According to rev-vdW-DF2, the band of the torsion of OH bonded to Si (one mode per cell) at the reacting site after the step O-HfCl(OH)2* + H2O → O-Hf(OH)3* + HCl (earlier: HfCl4 binds at O-H and loses Cl as HCl, then H2O replaces the grafted group's Cl with OH, releasing HCl (twice)) on α-cristobalite SiO2(101) with 4.9 single silanols per nm² (1.6 nm² cell) (remark: such values missed their lab check in r2SCAN+rVV10; the product may have lower forms) has a harmonic frequency of 798 cm-1.

At the r2SCAN+rVV10 level, HfS₂ (P-3m1, #164) (1T polytype, in tension along [0001], other stresses relaxed) shows a tensile stress (true) at 12.5% extension of 1.46 GPa and a tensile stress (true) at 15% extension of 1.37 GPa.

According to RPBE//r2SCAN+rVV10, the etch step *Zr + *OH + HCl(g) → *Zr-Cl + H2O(g) (HCl turning OH into H2O; once the site has reacted with 1 HCl) on bare monoclinic ZrO2(001) (1.07 nm² cell) (remark: not checked against measurements; the reference surface relaxed to a lower form; the surface is metastable, as it has a lower form) has an adsorption energy E_ads before reaction (negative = exothermic) of -0.01 eV, a reaction energy ΔEr (free reactants → free products) of -0.11 eV and an energy change on forming the adsorbed products from the separated reactants of 0.23 eV.

According to r2SCAN, polar Pca2₁ HfO₂ containing Gd on 12.5% of cation sites together with compensating O-site vacancies on 3.12% of O sites (clamped to the polar phase's (111) plane at -2% biaxial strain, in its own lowest orientation, one quasi-random Hf28Gd4O62 cell) (remark: not checked against measurements) has a ΔE relative to the polar Pca2_1 film of -0.1 meV per formula unit.

According to HSE06, platinum incorporated on the silicon sublattice in zinc blende SiGe (an ordered alloy, charge +1, spin 1/2, about C3v symmetry, nucleus: Pt with 4 Ge at 2.42 to 2.43 Å, part of the defect and with the most spin) (remark: transition-metal guests' couplings missed their lab check; sensitive to the k-mesh; much of the isotropic part may be the PAW potential's error; the orbital term is left out, and may be large) has a smallest-magnitude principal value of the ¹⁹⁵Pt hyperfine tensor of 266 MHz, a platinum-195 hyperfine interaction principal value of second-largest magnitude of -514 MHz, a ¹⁹⁵Pt hyperfine A-tensor eigenvalue of greatest magnitude of -514 MHz and a core contribution to the ¹⁹⁵Pt Fermi-contact term (A1c) of -125 MHz.

At the LAK on r2SCAN geometries level, an O atom (bonded to 4 In; 3.15 Å from the defect) at an O vacancy (charge 0; the missing O was bonded to 2 In and 1 Ga; nearest metals In at 1.7 Å, Ga at 1.8 Å, In at 2.6 Å, Zn at 3.7 Å and Ga at 3.8 Å) in a-InGaZnO (In:Ga:Zn = 10:1:1) (remark: such values missed their lab check; a learned potential made the glass) shows a ¹⁷O quadrupole coupling C_Q (eQV_zz/h) of -3.19 MHz.

According to HSE06 on r2SCAN geometries, MgZnO₂:In (space group Pmc2₁) with In substituting 6.25% of Zn, [In_Zn] = 1.3×10²¹ cm⁻³ (ordered alloy, periodic array of neutral dopants, at the undoped r2SCAN lattice, no spin-orbit coupling) (remark: not checked against measurements) has a height of the Fermi level above the conduction band bottom of 1.033 eV.

According to r2SCAN with HSE06 band edges, iridium incorporated on the magnesium sublattice in rutile MgF₂ (P4₂/mnm, #136) (in the growth that favours it most, with chemical potentials relative to the elements of 0 eV for Ir and -7.32 eV for Mg) (remark: an unsure finite-size correction; not checked against measurements) has a ΔEf(q = +3) with the Fermi energy at the VBM of -4.74 eV, a ΔEf(q = +2) with the Fermi energy at the VBM of -4.93 eV and a ΔEf(q = -3) with the Fermi energy at the VBM of 27.89 eV.

At the LAK on r2SCAN+rVV10 geometries level, 2H-phase WSe₂ (P63/mmc) with 6.25% substitution of Cl for Se (dopant density 2.0×10²¹ cm⁻³) (bulk layered crystal, periodic array of neutral dopants, at the undoped r2SCAN+rVV10 lattice, no spin-orbit coupling) (remark: the same calculation in HSE06 missed its lab check) shows an optical effective mass m*_opt from rigidly filling the undoped host's conduction band with as many electrons of 0.629 m_e and an unscreened plasma energy of the undoped host in the rigid-band approximation at the same electron concentration of 2.10 eV.

According to LAK on r2SCAN geometries, an In atom (neighbours O at 2.05, 2.15 and 2.30 Å; nearest metal Ga at 3.18 Å; 3.12 Å from the defect) with the most spin in its sphere at an O vacancy holding one H (charge 0; as H on metal; the missing O was bonded to 3 In and 1 Ga; nearest metals Ga at 2.1 Å, In at 2.5 Å, In at 2.7 Å, In at 3.2 Å and In at 3.2 Å) in amorphous In-Ga oxide (In:Ga = 1:1) (remark: not checked against measurements; a learned potential made the glass; the isotropic part lacks core polarization; this form is never the stable one in HSE06) has a ¹¹⁵In hyperfine tensor average (Axx + Ayy + Azz)/3 of 7346 MHz, a ¹¹⁵In A-tensor principal value (smallest by absolute value) of 7238 MHz, a second-strongest principal hyperfine coupling to the indium-115 nucleus of 7241 MHz and a ¹¹⁵In A-tensor principal value (largest by absolute value) of 7560 MHz.

At the HSE06 level, interstitial Pd in cubic La2O3 (Ia-3) (remark: a further charge may be stable; a lower state may be missing; a charge may not be stable; this method missed its lab check) shows a lowest stable charge state of -3 e.

According to r2SCAN, P trapped at a vacancy of Al in AuAl₂ (Fm-3m, #225) (P next to 4 Au and 6 Al) (remark: rough, from a coarse k-mesh) has a relaxation volume ΔV_rel of -3.2 Å³.

At the DD-r2SCAN level, vanadium (V, which isn't a vacancy) on C's site in C (Fd-3m) (net spin 1 μB at charge 0 and 2 μB at charge -1) shows a (0/-1) charge transition level above the VBM of 3.05 eV and a (0/-1) charge transition level below the CBM of 2.54 eV.

At the HSE06 on r2SCAN+rVV10 geometries level, monolayer NbOI₂ in the NbOI₂-type structure (at +4% strain along the halogen-bridged axis with the other axis held, relaxed from a polar start) (remark: not checked against measurements) shows a valence band maximum relative to the vacuum above (at X) of -5.880 eV and a CBM at Γ vs. vacuum (top surface) of -4.213 eV.

At the r2SCAN level, Si₃N₄ (P31c, #159) (α-Si3N4-type structure, in tension along [10-10], other stresses relaxed) shows a tensile stress (true) at 1% extension of 3.68 GPa, a tensile stress (true) at 2.5% extension of 9.33 GPa, a tensile stress (true) at 5% extension of 18.7 GPa, a tensile stress (true) at 7.5% extension of 27.9 GPa, a tensile stress (true) at 10% extension of 36.6 GPa and a tensile stress (true) at 12.5% extension of 44.5 GPa.

According to HSE06, a Si dangling bond back-bonded to three Si atoms near the HfSiO₄/Si(001) interface (0.5 Å into the Si from interface 2, the lower (001) face of Si against HfSiO4, total charge 0, reaction: Si• + H2O → Si-OH + H) (remark: one path at one site in one model; the released atom ends up bonded, not free; an end point may not be fully relaxed; the path dips below its start; not checked against measurements) has an EFS − EIS of -0.17 eV.

According to harmonic transition-state theory on optB88-vdW//rev-vdW-DF2, the reaction AlH3(N(CH3)3)* → AlH3* + N(CH3)3* on Al-terminated Al3Ta(110) precovered with 7.2 Cl per nm² (1.4 nm² cell) (remark: the same calculation in rev-vdW-DF2 missed its lab check on clean surfaces' barriers; the layer has a lower arrangement that the search missed; the surface itself rearranges; may include a further rebuilding of the surface; may be too fast, as any rise to the separated fragments isn't counted; further bonds break past the saddle) has a log10 of the reactive sticking coefficient at 300 °C, neglecting site blocking by the layer of -1.4.

According to RPBE on rescaled r2SCAN geometries, interstitial phosphorus in TiN (Fm-3m, #225) (most stable site, P takes a site of N and pushes that atom out, P next to 6 Ti and 2 N, host N displaced off the lattice sites, P taken from PH3 with release of H2) (remark: not checked against measurements; the small cell strains the interstitial, raising its energy) has a solution energy without ZPE correction of 7.92 eV and an energy of dissolution (r2SCAN ZPVE included) of 7.78 eV.

According to r2SCAN+rVV10, the band of the Hf-N stretch of N bonded to two C, Hf and Ru (mixed with the skeletal bend at N bonded to two C, Hf and Ru; one mode per cell) at the reacting site after the step Hf(NMe2)4 → Hf(NMe2)3* + NMe2* on Ru(0001), with a quarter layer of O in hcp hollows (2×2) (1.0 nm² cell) (remark: the product may have lower forms) has an average bond length for the stretching mode of 2.128 Å, a Cartesian harmonic force constant k coupling the two atoms along their bond of 11.3 eV/Å² and a share of the assigned vibration in the band of 33 %.

According to r2SCAN with semicore states, a Zn atom (bonded to 4 O at 1.94 to 2.05 Å) in amorphous Ga-Zn-O with Ga:Zn = 1:2 (defect-free, quenched sample 6) (remark: such values missed their lab check; a learned potential made the glass) has a ⁶⁷Zn quadrupolar coupling constant C_Q of 20.2 MHz.

At the DD-r2SCAN level, C on O's site next to Ga on Hf's site in HfZrO4 (Pc) (an ordered alloy, in its lowest form at each charge) (remark: not checked against measurements) shows a (+1/-3) charge transition level above the VBM of 3.94 eV, a pressure coefficient of the (+1/-3) transition level relative to the valence band maximum of 11 meV/GPa and a d[EC − ε(+1/-3)]/dP of 3 meV/GPa.

At the r2SCAN level, an O atom (bonded to 1 In and 2 Ga; 3.05 Å from the defect) at an O vacancy (charge +2; the missing O was bonded to 2 In, 1 Ga and 1 Zn; nearest metals In at 2.5 Å, Zn at 2.5 Å, In at 2.6 Å, Ga at 3.1 Å and Ga at 3.1 Å) in amorphous In-Ga-Zn oxide (In:Ga:Zn = 3:2:1) (remark: not checked against measurements; a learned potential made the glass; without the cell's charged background, about 0.2 eV higher per unit of positive charge; with the core hole its sign may differ) shows an O 1s BE shift (initial state only) vs. mean O BE of the defect-free film of -0.38 eV and an initial-state chemical shift of the O 1s XPS binding energy from the same atom's defect-free value of -0.27 eV.

At the rev-vdW-DF2 level, the surface reaction SiCH₃* → CH₃* + Si* on the Si-terminated Mo₅Si₃(110) surface (remark: this method missed its lab check; a much lower path may exist) shows a forward activation barrier from the adsorbed reactant of 1.45 eV.

At the r2SCAN level, Ag on Zn's site in zinc-blende ZnS (F-43m) (net spin 1 μB at charge 0 and 0 μB at charge -1) shows a mass-weighted structural difference ΔQ = (Σ mi ΔR_i²)^½ between charge states 0 and -1 of 1.61 amu^½ Å and a max. atomic displacement, 0/-1 of 0.07 Å.